Computed values

## orthorhombic Al$_2$PSb (Pmc2$_1$, no. 26), (110) slab, 10.6 Å film
LAK results
ionization energy: 5.48 eV

## tetragonal PdSr$_2$ (I4/mcm, no. 140), (100) slab, 3.7 Å film
PET-MAD-S 1.6 (machine-learned potential) results
γ$_{surf}$: 0.60 J/m²

## GaAl4PSb4 (Cm), neutral Al vacancy (next to 1 P and 3 Sb), 30-atom cell, from the pure elements
HSE06 results
remark: doubtful: it includes the strain energy of another functional's geometry
E$_{form}$: 3.83 eV

## orthorhombic SnNi$_2$As (Pmmn, no. 59), (001) slab, 13.0 Å film
HSE06 results
calculated bandgap energy: 0.00 eV

## rhombohedral HfTeH$_2$ (R3m, no. 160), neutral vacant hydrogen site (Va$_{H}$) (site 1 of 2), 64-atom cell
HSE06 results
calculated width of the largest electronic gap close to E$_F$: 0.992 eV
calculated E$_{LUMO}$ − E$_{HOMO}$: 0.000 eV

## Sn$_2$La$_2$O$_7$ pyrochlore
rMS-RPBEl results
calculated width of the largest electronic gap close to E$_F$: 3.171 eV
calculated E$_{LUMO}$ − E$_{HOMO}$: 3.171 eV
lab value: optical gap 3.93 eV (cubic, hydrothermal powder, 13 nm crystallites, from absorption edge, UV-vis diffuse reflectance)

## LaBiTe (P4/nmm), Se substituting for Te, 1 in 8
LDA results
substitution energy E$_{sub}$: -0.41 eV

## CsKSnF6 (C2)
PBEsol results
volume: 22.6 Å³ per atom

## IrSF, nickel on the iridium site (Ni$_{Ir}$) in a sheet, 1 in 12
r²SCAN results
remark: doubtful
electron work function: 5.34 eV

## Al2SeSTe (Cc, no. 9)
r²SCAN results
volume: 27.2 Å³ per atom

## Nb2Co7, (001) film, about 12 Å thick
HSE06 results
magnetic moment: 1.19 Bohr magnetons per atom

## orthorhombic BiCaLi (Pnma, no. 62)
PBEsol results
ΔH$_f$: -0.85 eV/atom

## rhombohedral MnPbLi$_2$Cl$_6$ (R$\bar{3}$, no. 148)
r²SCAN results
reciprocal of the direction-averaged inverse hole effective mass: 0.966 m₀
modulus of rigidity (Hill average): 12.99 GPa
Young's modulus E in the Hill approximation: 34.00 GPa
elastic constant C$_{11}$: 48.51 GPa
elastic constant C$_{12}$: 17.67 GPa
elastic constant C$_{13}$: 20.97 GPa

## Pu2RuOsB8 (Amm2)
AM05 results
remark: not the ground state
D(E) averaged from about 0.4 eV below to about 0.4 eV above E$_F$: 0.893 states/eV per atom
degree of spin polarisation around E$_F$: 70.13 %
maximum spin magnetic moment on a single atom: 4.467 Bohr magnetons

## MoVS3Se (P3m1), Bi substituting for V (next to 6 S), 1 in 6
PBEsol+DMFT results
max. long-lived d moment (PM state): 0.617 Bohr magnetons
instantaneous d-shell moment (maximum over sites): 1.871 Bohr magnetons

## Mg2ZnHgF4 (P2/m)
mBEEF results
calculated bandgap energy: 0.00 eV

## orthorhombic PtNiBa$_2$Ge$_6$ (Amm2, no. 38)
r²SCAN results
volumetric mass density: 7.645 g/cm³
average nearest-neighbour interatomic distance: 2.642 Å
lattice parameter a: 6.404 Å
b lattice parameter: 6.429 Å
unit-cell parameter c: 10.17 Å
average distance d$_{avg}$ from Ni to the 5 nearest atoms: 2.438 Å

## BaHfP2 (R-3m), neutral P vacancy, 28-atom cell
HSE06 results
D(E) averaged from about 0.4 eV below to about 0.4 eV above E$_F$: 0.277 states/eV per atom

## trigonal Mg$_2$SiO$_4$ (P$\bar{3}$m1, no. 164), platinum on the magnesium site (Pt$_{Mg}$) (site 2 of 2), 25% Pt
vdW-DF2 results
net spin magnetic moment per cell: 2 Bohr magnetons
maximum spin magnetic moment on a single atom: 1.295 Bohr magnetons

## tetragonal Pt$_5$Fe$_4$ (I4/mmm, no. 139)
HISS results
remark: doubtful: the cells may be in different spin or electronic states, so their differences needn't come from the stated change
magnetic moment: 1.79 Bohr magnetons per atom

## Sr2Au3Ga4Sb (C222), Li substituting for Ga (site 2 of 3), 1 in 12
HSE06 results
D(E) averaged from about 0.4 eV below to about 0.4 eV above E$_F$: 0.349 states/eV per atom

## tetragonal NiHf$_4$Si (P4/mcc, no. 124), neutral antisite silicon on the nickel sublattice (Si$_{Ni}$), 24-atom cell, from the pure elements
LDA results
remark: doubtful: it includes the strain energy of another functional's geometry
E$_{form}$: -1.40 eV

## Hf2V3Fe (R-3m), Ta substituting for Hf, 1 in 8
SOGGA results
D(E) averaged from about 0.4 eV below to about 0.4 eV above E$_F$: 0.924 states/eV per atom

## trigonal Al$_6$Au$_3$Co (P3m1, no. 156)
MACE-MPA-0 (machine-learned potential) results
bulk elastic modulus: 121 GPa

## orthorhombic NaCsC$_2$ (Pbcm, no. 57), nitrogen on the carbon site (N$_{C}$) (5-fold site), 1 in 16
vdW-DF-cx results
remark: doubtful: the moment doesn't fit the electron count, so bands are partly filled on this k-mesh
net spin magnetic moment per cell: 0.778 Bohr magnetons
maximum spin magnetic moment on a single atom: 0.070 Bohr magnetons

## tetragonal AlPt$_2$Ti (P4/mmm, no. 123), neutral vacant aluminum site (Va$_{Al}$), 32-atom cell
r²SCAN+SOC results
D(E) averaged from about 0.4 eV below to about 0.4 eV above E$_F$: 0.622 states/eV per atom

## rhombohedral Zn$_3$CdTe$_4$ (R3m, no. 160), (11$\bar{2}$0) slab, 4.4 Å film
HSE06 results
CBM depth below vacuum: 2.86 eV

## rhombohedral PtCo$_3$Rh (R3m, no. 160), (11$\bar{2}$0) slab, 3.9 Å film
r²SCAN results
D(E) averaged from about 0.2 eV below to about 0.2 eV above E$_F$: 0.964 states/eV per atom
degree of spin polarisation around E$_F$: -54.13 %
maximum spin magnetic moment on a single atom: 2.218 Bohr magnetons

## scheelite-type VScO$_4$ (I4$_1$/a, no. 88), zinc on the vanadium site (Zn$_{V}$), 1 in 4
r²SCAN+rVV10 results
substitution energy E$_{sub}$: 9.34 eV

## monoclinic Ga$_6$P$_3$As$_2$Sb (Cm, no. 8)
LDA results
calculated E$_{LUMO}$ − E$_{HOMO}$: 0.166 eV

## trigonal V$_2$Nb$_3$CN$_4$ (P3m1, no. 156), tantalum on the niobium site (Ta$_{Nb}$) (site 1 of 3), 1 in 12
r²SCAN results
D(E) averaged from about 0.4 eV below to about 0.4 eV above E$_F$: 0.380 states/eV per atom

## orthorhombic Nb$_8$C$_3$N$_5$ (Amm2, no. 38), boron on the carbon site (B$_{C}$) (site 2 of 3), 1 in 6
r²SCAN results
lattice parameter a: 3.000 Å
b lattice parameter: 11.46 Å
unit-cell parameter c: 10.39 Å
⟨d⟩ from the doped site to its 6 NNs: 2.256 Å
ΔV/V (per-atom volumes): 0.689 %